Compound & Case & Theory & Remark & Result \\
\hline
Ge(111), with one H on each top Ge atom & etch step (*Ge)Si(OH)3 + H2O(g) → *GeH + Si(OH)4(g) (H2O breaking the last Si-Ge back bond), 1.25 nm² cell & r²SCAN+rVV10 & - & change in the cell's outward dipole (at the transition state, from the surface before the step) 0.28 e Å; Hirshfeld charge of the reacting Ge atom (at the transition state) -0.10 e; Hirshfeld charge of the reacting Si atom (at the transition state) 0.54 e; Hirshfeld charge of the reacting O atom (at the transition state) -0.11 e; Hirshfeld charge of the reacting H atom (at the transition state) 0.15 e; change in the cell's outward dipole (after the step, with any gaseous product gone, from the surface before the step) -0.08 e Å \\
Si(111) surface with each topmost Si atom capped by a single OH & etch step (*Si)3Si(OH) + H2O(g) + H2O(g) → (*Si)2Si(OH)2 + *SiH + H2O(g) (H2O breaking the Si-Si back bond, with a second H2O as the proton's relay), 1.15 nm² supercell & r²SCAN+rVV10 & - & change in the cell's outward dipole (after the step, with any gaseous product gone, from the surface before the step) -0.16 e Å \\
a-SiO$_2$ with F at an areal density of 4.1 × 10¹⁴ cm⁻² & etch step (*O)SiF3 + FNO(g) → *ONO + SiF4(g) (FNO breaking the last Si-O back bond; once the site has reacted with 2 HF), surface Si with pre-reaction bonds to F of 1.56, 1.57 and 1.57 Å and to O of 1.60 Å, of which the 1.60 Å one breaks, lateral cell area 1.45 nm² & r²SCAN+rVV10 & one patch of a glass that a learned potential made; one site of one small amorphous model; the surface is metastable, as it has a lower form & change in the cell's outward dipole (after the step, with any gaseous product gone, from the surface before the step) 0.27 e Å \\
GaN(10$\bar{1}$0) surface with one OH on every surface Ga atom and one H on every surface N atom & etch step *Ga + *OH + HF(g) + NH3(g) → *Ga-F + H2O(g) + NH3(g) (HF turning OH into H2O, with NH3 as the proton's relay), 0.99 nm² supercell & r²SCAN+rVV10 & the saddle covers only a later part of the step & change in the cell's outward dipole (at the transition state, from the surface before the step) 0.59 e Å \\
Si$_{0.5}$Ge$_{0.5}$(100) surface with OH on the Si atom and H on the Ge atom of every dimer, on alternating sides of the dimer row & etch step (*Ge)2(*GeH)Si(OH) + HF(g) + HF(g) → (*Ge)2SiF(OH) + *GeH2 + HF(g) (HF breaking the Si-Ge dimer bond, with a second HF as the proton's relay), central Si with r(Si–O) = 1.66 Å and r(Si–Ge) = 2.39, 2.39, 2.46 Å before reaction, scissile bond 2.46 Å, A$_{cell}$ = 1.22 nm² & r²SCAN+rVV10 & one random arrangement of the alloy & change in the cell's outward dipole (after the step, with any gaseous product gone, from the surface before the step) -0.02 e Å \\